Calculated properties

compound; symmetry; case; theory; remark; calculated bandgap energy [eV]
Au4In2SnSb; I4/mmm, No. 139; (100) surface, 14.0 Å thin film; HISS; -; 0.00
CaRh2In; R-3m, No. 166; -; PBEsol+DMFT; -; 0.00
NiAl2; Immm, No. 71; (100) surface, 7.8 Å thin film; DFT-r2SCAN; -; 0.00
Nb6GaGe; Pm-3; -; DFT-PBEsol; -; 0.00
Hf3Zr2WSi6C12; P31m, No. 157; -; DFT-HSE06; -; 0.00
MgHfZn; P4/nmm; (100) surface, 9.6 Å film; DFT-HSE06; -; 0.00
RbGaPH; P3m1, No. 156; (11-20) surface, 5.9 Å thin film; HISS; -; 2.21
rhombohedral lanthanum oxyfluoride; -; -; DFT-r2SCAN; -; 4.69
ScOBr; Pmmn; sheet, 1 layer; HSE06+D3(BJ); -; 4.80
Ca2CuFeO3S; P4/nmm, No. 129; (100) surface, 5.6 Å thin film; HISS; doubtful: the run may have ended in a false, metastable or unconverged electronic or spin state; 0.00
Sc3Ir2In3; P-62m; -; DFT-HSE06; -; 0.00
Y3AlN; Cmcm, No. 63; -; DFT-HSE06; -; 0.00
AgCu2Sn4; R-3m, No. 166; (10-11) surface, 11.2 Å thin film; DFT-HSE06; -; 0.00
PtTeCl2; P-1, No. 2; -; r2SCAN+rVV10; -; 1.30
ZrNi3Ge2; P63/mmc; -; DFT-PBEsol; -; 0.00
B4P2AsSb; Cm, No. 8; (010) surface, 8.4 Å thin film; DFT-HSE06; -; 1.14
ordered In0.75Al0.25N; R-3m, No. 166; (11-20) surface, 4.8 Å thin film; DFT-r2SCAN; -; 0.00
Ru4Co4Au; I4/mmm, No. 139; -; DFT-HSE06; -; 0.00
PbSnS2; -; film, in (10-10) orientation,, roughly 8 Å in thickness, corresponding to a {211} face of the cubic parent; N12-SX; -; 0.85
Ba6NO3F2; C2/m, No. 12; (010) surface, 11.7 Å thin film; r2SCAN+D3(BJ)-ATM; -; 0.00
Ir2Pt; I4/mmm, No. 139; -; DFT-HSE06; -; 0.00
ordered ZrIn0.5Al0.5; Pmmm, No. 47; -; DFT-r2SCAN; -; 0.00
Pd2Te; I4/mmm, No. 139; -; vdW-DF3-opt2; -; 0.00
NaAcTe2; R-3m; (11-20) surface, 9.4 Å film; N12-SX; -; 2.49